Calculated properties

* CoRh(112̄0) slab (R3̄m), 5.3 Å film: DFT-PBE magnetization M 1.5 μB per atom